the reaction CH3OH* → CH2OH* + H* on Mo(110) precovered with 10.7 F per nm², 1.12 nm² cell | rev-vdW-DF2 (remark: not checked against measurements; the layer rearranges into a lower form than its reference; the layer rearranges into a higher form than its reference, and a lower one may exist; the layer has a lower arrangement that the search missed) | reaction energy at infinite separation of the adsorbed species -0.02 eV
amorphous In-Zn oxide (In:Zn = 1:3), O atom (bonded to 1 In and 3 Zn; 2.87 Å from the defect) at an O vacancy (charge +2; the missing O was bonded to 2 In and 2 Zn; nearest metals In at 2.1 Å, Zn at 2.6 Å, Zn at 2.6 Å, In at 2.7 Å and Zn at 3.2 Å) | LAK on r²SCAN geometries (remark: such values missed their lab check; a learned potential made the glass; includes a lasting rearrangement of the glass; the sign means little, as η is near 1) | ¹⁷O quadrupole coupling C_Q (eQV_zz/h) -1.96 MHz
an O vacancy in amorphous InGaZnO4, mean over samples, Fermi level at the conduction band minimum, against ½O2 | HSE06 hybrid DFT (remark: a learned potential made the glass; not checked against measurements) | E_f at the most stable site (q = +2) 2.11 eV | E_f at the most stable site (q = 0) 2.51 eV
clean (110)-oriented NiAl surface, Si atom (bonded to H and N, and to 2 Ni of the surface) of intact adsorbed SiH3(NiPr2), coverage 1.08 × 10¹⁴ cm⁻² | PBEsol ΔSCF on r²SCAN+rVV10 geometries (remark: not checked against measurements; partly dissociated, with a bond stretched by over 18%) | Si 2p3/2 binding energy plus the adsorbate-free surface's work function, minus the 2p3/2 binding energy of Si bonded to 3 H and N in gaseous SiH3(NiPr2) -1.12 eV